crystal & space group & system & theory & remark & result \\
\hline
CoPdSn$_4$ & P4/mmm & - & HSE06 & - & ΔE$_f$ -0.2 eV/atom \\
Ba$_3$CaH$_4$N$_4$ & I4mm & - & TPSS & - & orientationally averaged effective hole mass (harmonic average) 0.886 m_e \\
La6Al3Zn2Cd & Cmmm & - & PBEsol & - & density of states N(E) averaged over approximately E$_F$ ± 0.4 eV 0.811 states/eV per atom; G$_H$ 24.15 GPa; E$_{Hill}$ 62.59 GPa; maximum zone-centre vibrational frequency of the computational cell 226.0 cm-1; formation energy referenced to the P4/mmm phases of La$_2$AlCd and La$_2$AlZn 7.588 meV per atom; Poisson's ratio ν$_H$ in the Hill approximation 0.296 \\
In$_2$SbP & P-4m2 & - & r2SCAN & - & average lattice thermal conductivity at room temperature 15.21 W/(m·K); κ$_L$ perpendicular to c at room temperature 16.10 W/(m·K); lattice thermal conductivity κ$_L$ along c at room temperature 13.42 W/(m·K); mean phonon thermal conductivity κ$_{ph}$ at room temperature, excluding phonon-isotope scattering 15.28 W/(m·K) \\
Ca$_2$OS & R-3m & - & PBEsol & - & elastic tensor component C$_{13}$ 46.93 GPa; elastic tensor component C$_{33}$ 149.3 GPa; elastic tensor component C$_{44}$ 59.66 GPa; Poisson's ratio ν$_H$ in the Hill approximation 0.244; v$_L$ (polycrystal) 6.954 km s⁻¹; polycrystalline transverse sound velocity 4.045 km s⁻¹ \\
GaO & Immm & pressure: 2 GPa & r2SCAN & without LO-TO splitting & highest optical phonon frequency at Γ 601 cm-1 \\
Pd$_6$In$_3$Hf$_2$Ga & Cmmm & - & PBEsol & - & mean atomic volume 17 Å^3/atom \\
MgScPt & Cmcm & -4.5% biaxial strain in the (001) plane, other dimensions held & LDA & - & density of states N(E) averaged over approximately E$_F$ ± 0.2 eV 0.614 states/eV per atom \\